DFT results

| Crystal | Functional | Remark | Result |
|---|---|---|---|
| GaSe(0001) (P6_3/mmc) covered by WSe2(0001) (P6_3/mmc) | r2SCAN+rVV10 | - | W_sep 0.260 J/m^2; shortest nearest-neighbour distance across the interface 3.65 Å; interface dipole Δ 0.0145 eV |
| ZrO2(101) (P4_2/nmc) covered by Y3TaO7(110) (C222_1) | r2SCAN+rVV10 | - | W_sep 2.96 J/m^2; shortest nearest-neighbour distance across the interface 2.03 Å; interface dipole Δ -0.336 eV |
| LiH(100) (Fm-3m) covered by Ga(111) (Cmce) | r2SCAN+rVV10 | this method failed a lab check: work of separation | W_sep 0.608 J/m^2 |
| Pm-3m CuAu3(100) on Fm-3m MgO(100) | r2SCAN+rVV10 | this method failed a lab check: work of separation | W_sep 0.863 J/m^2 |
| MoO2(100) (P2_1/c) covered by Pt(111) (Fm-3m), fit 3 | r2SCAN+rVV10 | - | W_sep 2.09 J/m^2; shortest nearest-neighbour distance across the interface 2.05 Å; contact potential difference 1.50 eV |
| R-3m YOF(0001) on I4/mmm Ca4P2O(001) | r2SCAN+rVV10 | - | W_sep 0.512 J/m^2; shortest nearest-neighbour distance across the interface 2.29 Å; interface dipole Δ -0.345 eV |
| Fm-3m Na2Te(111) on P63mc MgTe(10-10) | r2SCAN+rVV10 | - | W_sep 0.364 J/m^2; shortest nearest-neighbour distance across the interface 2.94 Å; interface dipole Δ -1.92 eV |
| TiO2(110) (P4_2/mnm) covered by ZnS(110) (F-43m), fit 2 | r2SCAN+rVV10 | - | W_sep 0.268 J/m^2; shortest nearest-neighbour distance across the interface 2.11 Å; interface dipole Δ 0.580 eV |
| BaNiO3(10-10) (P6_3/mmc) covered by Zr3GeO8(101) (I-42m) | r2SCAN+rVV10 | - | W_sep 1.47 J/m^2; shortest nearest-neighbour distance across the interface 2.22 Å; interface dipole Δ 2.51 eV |
| P-3m1 ZrSe2(0001) on Pbam Ca2SnO4(010) | r2SCAN+rVV10 | - | W_sep 0.492 J/m^2; shortest nearest-neighbour distance across the interface 2.76 Å; interface dipole Δ 1.25 eV |
| SrBi2O4(100) (C2/m) covered by LaRu2(110) (Fd-3m) | r2SCAN+rVV10 | this method failed a lab check: work of separation | W_sep 1.49 J/m^2 |
| P63mc CdS(11-20) on C2/m HgCdO2(100) | r2SCAN+rVV10 | - | W_sep 0.550 J/m^2; shortest nearest-neighbour distance across the interface 2.28 Å; interface dipole Δ 0.264 eV |